r2SCAN+rVV10 predicts that BaTiO$_{3}$(100) (Amm2) on top of BaZnOS(010) (Cmcm) has an interfacial work of separation of 0.647 J/m^2 and a shortest interatomic distance across the interface of 2.57 angstrom. r2SCAN+rVV10 gives InP(110) (F$\bar{4}$3m) on top of Cs$_{2}$SnCl$_{6}$(110) (Fm$\bar{3}$m) an interfacial work of separation of 0.356 J/m^2, a shortest interatomic distance across the interface of 2.10 angstrom and a dipole-induced potential shift at the interface of -0.0504 eV. r2SCAN+rVV10 predicts that Al(100) (Fm$\bar{3}$m) on top of CrB(010) (Cmcm), coincidence cell 4 has an interfacial work of separation of 5.04 J/m^2, a shortest interatomic distance across the interface of 2.31 angstrom and a work function of Al minus that of CrB of 0.223 eV. r2SCAN+rVV10 predicts that Pm-3m MgAu(111) on P21/c Co2Al9(101) has an interfacial work of separation of 2.47 J/m^2, a shortest interatomic distance across the interface of 2.42 angstrom and a work function of MgAu minus that of Co$_{2}$Al$_{9}$ of 0.0858 eV. r2SCAN+rVV10 gives Pb(001) on W2C(101) (ζ-Fe2N structure) an interfacial work of separation of 1.94 J/m^2, an effective work of adhesion min(W$_{sep}$, 2γ_metal) of 0.933 J/m^2, a contact angle θ of 0 deg and an interlayer distance at the interface of 1.94 angstrom. r2SCAN+rVV10 predicts that Na(110) (Im$\bar{3}$m) on top of Pb(111) (Fm$\bar{3}$m) has an interfacial work of separation of 0.769 J/m^2, a shortest interatomic distance across the interface of 3.12 angstrom and a work function of Na minus that of Pb of -0.766 eV. r2SCAN+rVV10 gives PbClF(001) (P4/nmm) on top of Ca$_{4}$Sb$_{2}$O(001) (I4/mmm) an interfacial work of separation of 0.475 J/m^2, a shortest interatomic distance across the interface of 2.84 angstrom and a dipole-induced potential shift at the interface of 0.566 eV. r2SCAN+rVV10 predicts that I41/a HfGeO4(001) on Pna21 BeSiN2(010) has an interfacial work of separation of 3.06 J/m^2, a shortest interatomic distance across the interface of 1.61 angstrom and a dipole-induced potential shift at the interface of 0.564 eV. r2SCAN+rVV10 gives TbMg(110) (Pm$\bar{3}$m) on top of CdTe(110) (F$\bar{4}$3m) (remark: this method failed a lab check: work of separation) an interfacial work of separation of 1.56 J/m^2. r2SCAN+rVV10 predicts that NiSi$_{3}$P$_{4}$(100) (I$\bar{4}$2m) on top of Ca$_{4}$As$_{2}$O(001) (I4/mmm) has an interfacial work of separation of 0.963 J/m^2, a shortest interatomic distance across the interface of 2.33 angstrom and a dipole-induced potential shift at the interface of 1.85 eV. r2SCAN+rVV10 predicts that Al(111) (Fm$\bar{3}$m) on top of Y$_{5}$Ge$_{3}$(0001) (P6$_{3}$/mcm) has an interfacial work of separation of 1.96 J/m^2, a shortest interatomic distance across the interface of 2.58 angstrom and a work function of Al minus that of Y$_{5}$Ge$_{3}$ of 1.68 eV. r2SCAN+rVV10 gives P6/mmm LaGa2(0001) on Pm-3m LaAlO3(110) (remark: this method failed a lab check: work of separation) an interfacial work of separation of 1.53 J/m^2. r2SCAN+rVV10 predicts that ZnS(111)A (F$\bar{4}$3m) on top of AgScSe$_{2}$(10$\bar{1}$0) (P$\bar{3}$m1) has an interfacial work of separation of 1.13 J/m^2, a shortest interatomic distance across the interface of 2.39 angstrom and a dipole-induced potential shift at the interface of -0.996 eV. r2SCAN+rVV10 gives Fd-3m NdMg2(100) on P42/mnm RuO2(110) an interfacial work of separation of 4.18 J/m^2, a shortest interatomic distance across the interface of 1.95 angstrom and a work function of NdMg$_{2}$ minus that of RuO$_{2}$ of -2.39 eV. r2SCAN+rVV10 gives Pmn21 WTe2(001) on Fm-3m TiN(100) an interfacial work of separation of 0.814 J/m^2, a shortest interatomic distance across the interface of 2.88 angstrom and a work function of WTe$_{2}$ minus that of TiN of 1.78 eV. r2SCAN+rVV10 predicts that Na$_{3}$P(0001) (P6$_{3}$/mmc) on top of CaSe(100) (Fm$\bar{3}$m) has an interfacial work of separation of 0.492 J/m^2, a shortest interatomic distance across the interface of 2.75 angstrom and a dipole-induced potential shift at the interface of -0.978 eV. r2SCAN+rVV10 gives Al(100) (Fm$\bar{3}$m) on top of NbB$_{2}$(10$\bar{1}$1) (P6/mmm) an interfacial work of separation of 2.49 J/m^2, a shortest interatomic distance across the interface of 2.17 angstrom and a work function of Al minus that of NbB$_{2}$ of 0.0621 eV. r2SCAN+rVV10 predicts that Co(111) (Fm$\bar{3}$m) on top of SrIn$_{2}$P$_{2}$(0001) (P6$_{3}$/mmc) (remark: this method failed a lab check: work of separation) has an interfacial work of separation of 2.84 J/m^2. r2SCAN+rVV10 gives Fm-3m Li2S(111) on P63/mmc MoSe2(0001) an interfacial work of separation of 0.314 J/m^2, a shortest interatomic distance across the interface of 2.93 angstrom and a dipole-induced potential shift at the interface of -0.327 eV. r2SCAN+rVV10 predicts that W(100) (Im$\bar{3}$m) on top of TiAl(001) (P4/mmm), coincidence cell 2 has an interfacial work of separation of 5.47 J/m^2, a shortest interatomic distance across the interface of 2.60 angstrom and a work function of W minus that of TiAl of -0.228 eV. r2SCAN+rVV10 gives Pm-3m RuAl(110) on Cmc21 Si2N2O(110) (remark: this method failed a lab check: work of separation) an interfacial work of separation of 2.19 J/m^2. r2SCAN+rVV10 predicts that Y$_{3}$Ge$_{4}$(001) (Cmcm) on top of InSe(0001) (R3m) (remark: this method failed a lab check: work of separation) has an interfacial work of separation of 0.774 J/m^2. r2SCAN+rVV10 predicts that Na(110) (Im$\bar{3}$m) on top of TaNi$_{3}$(100) (Pmmn), coincidence cell 4 has an interfacial work of separation of 1.57 J/m^2, a shortest interatomic distance across the interface of 2.66 angstrom and a work function of Na minus that of TaNi$_{3}$ of -2.06 eV. r2SCAN+rVV10 gives TiB$_{2}$(10$\bar{1}$2) (P6/mmm) on top of PtO$_{2}$(110) (Pnnm) (remark: this method failed a lab check: work of separation) an interfacial work of separation of 5.20 J/m^2. r2SCAN+rVV10 predicts that Pd(111) (Fm$\bar{3}$m) on top of Ca$_{2}$Ga$_{2}$O$_{5}$(010) (Ima2) (remark: this method failed a lab check: work of separation) has an interfacial work of separation of 1.48 J/m^2. r2SCAN+rVV10 predicts that F-43m AlSb(110) on Cc Ga2Se3(010) has an interfacial work of separation of 0.537 J/m^2, a shortest interatomic distance across the interface of 2.46 angstrom and a dipole-induced potential shift at the interface of 0.00765 eV. r2SCAN+rVV10 gives CuAu$_{3}$(100) (Pm$\bar{3}$m) on top of Cu(111) (Fm$\bar{3}$m), coincidence cell 4 an interfacial work of separation of 3.02 J/m^2, a shortest interatomic distance across the interface of 2.39 angstrom and a work function of CuAu$_{3}$ minus that of Cu of -0.00988 eV. r2SCAN+rVV10 predicts that Te(10$\bar{1}$0) (P3$_{1}$21) on top of AgAlSe$_{2}$(101) (I$\bar{4}$2d) has an interfacial work of separation of 0.416 J/m^2, a shortest interatomic distance across the interface of 2.78 angstrom and a dipole-induced potential shift at the interface of -0.513 eV. r2SCAN+rVV10 predicts that FeF$_{2}$(001) (P4$_{2}$/mnm) on top of MgO(100) (Fm$\bar{3}$m), coincidence cell 2 has an interfacial work of separation of 1.02 J/m^2, a shortest interatomic distance across the interface of 2.01 angstrom and a dipole-induced potential shift at the interface of 0.824 eV. r2SCAN+rVV10 predicts that Fm-3m SnTe(100) on Pmc21 ScAlN2(010) [wurtzite (10-10)] has an interfacial work of separation of 1.28 J/m^2, a shortest interatomic distance across the interface of 2.17 angstrom and a dipole-induced potential shift at the interface of 1.83 eV. r2SCAN+rVV10 gives RbTmS$_{2}$(0001) (R$\bar{3}$m) on top of InN(10$\bar{1}$0) (P6$_{3}$mc) an interfacial work of separation of 0.370 J/m^2, a shortest interatomic distance across the interface of 3.16 angstrom and a dipole-induced potential shift at the interface of -2.93 eV. r2SCAN+rVV10 gives TiO$_{2}$(112) (I4$_{1}$/amd) on top of Bi$_{2}$Te$_{3}$(0001) (R$\bar{3}$m) an interfacial work of separation of 0.232 J/m^2, a shortest interatomic distance across the interface of 3.19 angstrom and a dipole-induced potential shift at the interface of 0.367 eV.